First-principles data

+0.52%-strained GaP with Mg doping of 1.2×10¹⁵ cm⁻³ by VASP (PBEsol) → impurity binding energy 43.5 meV, root-mean-square radius 2.58 nm
crystal of BAs grown under hydrogen at 10^0 bar, anion share 1 and a temperature of 900 °C, with beryllium doping of 10^19.34 per cm³ by our DFT code (r²SCAN) (remark: an upper limit) → base-10 logarithm of the compensating charge per cubic centimeter 12
Cu3TaTeSe2S in Cm by hybrid DFT (HSE06) → calculated bandgap energy 2.1 eV
rutile-type iron(II) fluoride by DFT (r2SCAN) → largest atomic magnetic moment 3.39 μ_B, volume magnetization μ0M 0.00 T, energy change from FM to the most stable non-FM ordering -34 meV per magnetic atom; vs expt.: ordered moment = 4 μB (for Fe, 23 K); FeF2 (amorphous): saturation moment per atom = 1.3 μB (film, approximate; saturated at high field, below 21 K, magnetization)
BiB3O6 (bismuth triborate) in Pca2_1 by DFT (r2SCAN) → self-trapping energy EST of a hole 0.55 eV, self-trapped hole level depth 2.07 eV
Li2SrO2 in P-3m1, oxygen vacancy (V(O)) by the study of a defect in DD-RSH-CAM (on r²SCAN's structures) → DD-RSH-CAM donor ionisation energy E_CBM − ED of the anion vacancy 2.48 eV, defect acceptor level above the VBM (DD-RSH-CAM) 7.06 eV, min(ET − EV, EC − ET) for the deepest defect level in DD-RSH-CAM 3.76 eV
β-Ge3N4 in P63/m by r²SCAN+rVV10 → net spin moment 0.0 μB/atom
PbAl(OH)2F3 in P-1 by r²SCAN+rVV10 → net spin moment 0.0 μB/atom
Tm3Cu4Si4 in Immm, no spin by DFT (r2SCAN) → V/N 17 A^3/atom
Pt6Bi2P in I4/mmm by DFT (r2SCAN) → calculated density 16.50 g/cm³, energy relative to the most stable decomposition products 33 meV atom⁻¹, crystal binding energy relative to isolated atoms 4.93 eV atom⁻¹, N(EF) 0.47 per eV per atom
BaAu2Te2 in P-3m1 by r²SCAN+rVV10 → heat of formation -0.8 eV atom⁻¹
ZrNi4Ir in F-43m by DFT-PBE → calculated density 11.13 g/cm³, energy relative to the most stable decomposition products 2 meV atom⁻¹, crystal binding energy relative to isolated atoms 5.81 eV atom⁻¹, N(EF) 0.89 per eV per atom